Simulation summary

MN15-L run on 1T-NbS2 (P-3m1) finished: density of states within about 0.4 eV of the Fermi level = 0.515 states/eV per atom
PBEsol run on WMo5Co7 (R3m, #160), substitutional Ta impurity at the W site, substituted fraction x = 1/4 finished: density of states within about 0.4 eV of the Fermi level = 1.165 states/eV per atom, spin polarisation near the Fermi level = -3.88 %, net spin moment of the cell = 5.691 μB, largest spin moment on one atom = 0.863 μB
HSE03 run on Sr6ZnBi2 (P31m), neutral Sr vacancy (11-fold site), 27-atom cell (remark: doubtful: the average over energy may be far from the value at the Fermi level itself, and can even change the other way) finished: density of states within about 0.4 eV of the Fermi level = 0.348 states/eV per atom
vdW-DF-C09 run on Pd4Se7S (P3m1, #156) finished: density of states within about 0.4 eV of the Fermi level = 0.396 states/eV per atom
OFR2 run on MoP2 (Cmc21), Au substituting for Mo, 1 in 12 finished: density of states within about 0.4 eV of the Fermi level = 0.237 states/eV per atom
OFR2 run on ScHf2TaC4 (P2/m, #10), neutral vacant Hf site (site 1 of 2), 32 atoms/cell finished: density of states within about 0.4 eV of the Fermi level = 0.281 states/eV per atom
HISS run on Fe2Si (P-3m1) finished: density of states within about 0.4 eV of the Fermi level = 0.300 states/eV per atom, spin polarisation near the Fermi level = -29.93 %, largest spin moment on one atom = 3.063 μB
HSE06 run on TiTaCo2 (P4/mmm, #123) finished: density of states within about 0.4 eV of the Fermi level = 0.316 states/eV per atom